Computed values

BaLaScRuSiO3 (P4/nmm, No. 129) was studied in DFT-r2SCAN, where its energy above the lowest-energy combination of other phases equals -1 meV atom⁻¹ and its DOS(EF) equals 0.22 per eV per atom. Ni3Pd2Ga10 (R-3m, No. 166) was studied in DFT-r2SCAN, where its average volume per atom equals 15.8 Å^3/atom. Within DFT-r2SCAN, Sr2NiSbO6 (I4/m, No. 87) is found to have a maximum magnetic moment on an individual atom of 0.93 Bohr magnetons, a μ0M of 0.10 T and an energy advantage of parallel spin alignment over the best alternative arrangement of 2 meV per magnetic atom. The V(Ga)[0] defect in gadolinium gallium garnet (Gd3Ga5O12) (Ga-rich limit) was studied in DFT-r2SCAN, where its E_f equals 8.81 eV. Within DFT-r2SCAN, Ca3Al2Te2O12(100) (I41/acd, No. 142) is found to have an E_surf of 1.03 J m-2. The (010) surface of FeAl (iron monoaluminide) (P21/m, No. 11) was studied in DFT-r2SCAN, where its E_surf equals 1.66 J m-2. CuPd6PtS8 (P-4) was studied in DFT-r2SCAN, where its bulk elastic modulus equals 122 GPa. The (0001) surface of Sr2PI (R-3m) was studied in DFT-r2SCAN (remark: may be polar), where its E_surf equals 0.83 J m-2. AgCuZnSiTe4 (I-4, No. 82) was studied in DFT-HSE06, where its ΔHf equals -0.29 eV/atom. Within DFT-r2SCAN, Ti6C5F (P-3m1, No. 164) is found to have a density ρ of 4.79 g/cm3, a cohesive energy Ec of 6.76 eV/atom and a DOS(EF) of 0.44 per eV per atom. Ag2VO4 (R-3m, No. 166) (non-spin-polarized) was studied in DFT-r2SCAN, where its average volume per atom equals 12.8 Å^3/atom. Within DFT-PBEsol, Zr2ON2 (Pnma) is found to have a density ρ of 6.80 g/cm3, an energy above the lowest-energy combination of other phases of 50 meV atom⁻¹ and a DOS(EF) of 0.03 per eV per atom.